r2SCAN+rVV10 run on bare Mo(110), reaction MoO2Cl2 → MoO2Cl* + Cl* at a full inhibitor layer of chlorotrimethylsilane (bound by SiMe3Cl → SiC3H9* + Cl*; 2.0 per nm²), 1.54 nm² cell (remark: an unconfirmed saddle; the inhibitors move aside, over an unknown barrier) finished: Bader charge of the reacting Cl atom at the transition state = -0.63 e